M11-L run on potassium oxide (K₂O) (Pnma) finished: hole mass (harmonic mean over directions) = 3.804 m_e
DFT (PBEsol) run on Pb₃Ge₂Se₂Te₃ (Imm2) (remark: doubtful: the gap is so narrow that the bands may be inverted) finished: hole mass (harmonic mean over directions) = 0.131 m_e
DFT (PBEsol) run on HgMg3S3Te (R3m) (remark: doubtful: the gap is so narrow that the bands may be inverted) finished: hole mass (harmonic mean over directions) = 0.164 m_e
DFT (PBEsol) run on Cd₂Mg₂STe₃ (Amm2) finished: hole mass (harmonic mean over directions) = 0.289 m_e, shear modulus (Hill average) = 13.55 GPa, Young's modulus (Hill average) = 36.67 GPa, highest zone-centre vibration of the computed cell = 284.6 cm⁻¹, Poisson's ratio (Hill average) = 0.353, longitudinal speed of sound in a polycrystal = 3.595 km/s
DFT (PBEsol) run on CsNa2Sb (Fm-3m) finished: hole mass (harmonic mean over directions) = 0.201 m_e, shear modulus (Hill average) = 9.78 GPa, Young's modulus (Hill average) = 25.10 GPa, elastic constant C11 = 38.87 GPa, elastic constant C12 = 9.45 GPa
HISS run on GdSc5TeO12 (P1) (remark: doubtful) finished: hole mass (harmonic mean over directions) = 2.646 m_e
DFT (PBEsol) run on gallium tantalate (GaTaO₄) (Cmmm) finished: hole mass (harmonic mean over directions) = 1.749 m_e, shear modulus (Hill average) = 100.7 GPa, Young's modulus (Hill average) = 259.9 GPa, Poisson's ratio (Hill average) = 0.290, longitudinal speed of sound in a polycrystal = 6.541 km/s
HLE17 run on sodium metaborate (NaBO₂) (I4̄2d) (remark: doubtful) finished: hole mass (harmonic mean over directions) = 2.057 m_e
optB88-vdW run on CsLiTe (P4/nmm) finished: hole mass (harmonic mean over directions) = 0.730 m_e
DFT (PBEsol) run on Hf₂N₂Se (P6₃/mmc) finished: hole mass (harmonic mean over directions) = 0.389 m_e, shear modulus (Hill average) = 79.22 GPa, Young's modulus (Hill average) = 206.2 GPa, elastic constant C11 = 287.5 GPa, elastic constant C12 = 157.0 GPa
HISS+SOC run on Ag₂Mg₂In₂TeSe₅ (P1) (remark: doubtful) finished: hole mass (harmonic mean over directions) = 0.381 m_e
DFT (PBEsol) run on ScBa₂TaO₆ (Amm2) (remark: doubtful) finished: hole mass (harmonic mean over directions) = 1.639 m_e
WC run on MgCdSSe (P3m1), at a pressure of 1.5 GPa finished: hole mass (harmonic mean over directions) = 0.491 m_e
WC run on CaPdSb2O6 (R3) finished: hole mass (harmonic mean over directions) = 3.438 m_e
r2SCAN meta-GGA run on Ba₂Se₂S (Cmc2₁) (remark: doubtful) finished: hole mass (harmonic mean over directions) = 0.684 m_e
DFT-LDA run on Ga₄AlSb₄As (I4̄m2) (remark: doubtful: the gap is so narrow that the bands may be inverted) finished: hole mass (harmonic mean over directions) = 0.052 m_e
TASK run on BaSn2O3 (C2/c) finished: hole mass (harmonic mean over directions) = 0.826 m_e
rVV10 run on GaBrI₂ (C2/m) (remark: doubtful) finished: hole mass (harmonic mean over directions) = 0.923 m_e
r2SCAN meta-GGA run on TlPbTeI (R3m) finished: hole mass (harmonic mean over directions) = 0.373 m_e
AK13 run on PbSi₄C₅ (P3m1) finished: hole mass (harmonic mean over directions) = 0.706 m_e
mBJ run on LiTiPtTl (F4̄3m) finished: hole mass (harmonic mean over directions) = 0.952 m_e
DFT (PBEsol) run on Cs2GeCl2Br2 (I4/mmm) finished: hole mass (harmonic mean over directions) = 0.227 m_e, shear modulus (Hill average) = 8.21 GPa, Young's modulus (Hill average) = 21.54 GPa, elastic constant C11 = 44.13 GPa, elastic constant C12 = 10.43 GPa
HSE12s run on BaSrMnTeO₆ (F4̄3m) (remark: not the ground state; doubtful) finished: hole mass (harmonic mean over directions) = 0.684 m_e
DFT-LDA run on MgCd2BeSe4 (Pm) finished: hole mass (harmonic mean over directions) = 0.298 m_e
r2SCAN meta-GGA run on MgNb2O6 (C2/m) finished: hole mass (harmonic mean over directions) = 2.383 m_e, shear modulus (Hill average) = 50.31 GPa, Young's modulus (Hill average) = 131.8 GPa, Poisson's ratio (Hill average) = 0.310, longitudinal speed of sound in a polycrystal = 6.332 km/s
r2SCAN meta-GGA run on RbNaMg₂As₂ (P4mm) (remark: doubtful) finished: hole mass (harmonic mean over directions) = 0.653 m_e
TASK run on K₂LiI₂Br (Immm) (remark: doubtful) finished: hole mass (harmonic mean over directions) = 1.482 m_e
rMS-RPBEl run on Mg₂Cd₃STe₄ (R3m) finished: hole mass (harmonic mean over directions) = 0.310 m_e
DFT (PBEsol) run on Cd2Zn2S3Se (P3m1) finished: hole mass (harmonic mean over directions) = 0.330 m_e, shear modulus (Hill average) = 21.06 GPa, Young's modulus (Hill average) = 56.91 GPa, elastic constant C11 = 89.82 GPa, elastic constant C12 = 47.92 GPa
DFT (PBEsol) run on Tl₂SBr₆ (Fm3̄m) (remark: doubtful) finished: hole mass (harmonic mean over directions) = 0.977 m_e
GLLB-SC run on Mg₂PbSiP₄ (I4̄) finished: hole mass (harmonic mean over directions) = 0.394 m_e
DFT (PBEsol) run on CaSc₂ZrO₆ (R3̄) (remark: doubtful) finished: hole mass (harmonic mean over directions) = 1.168 m_e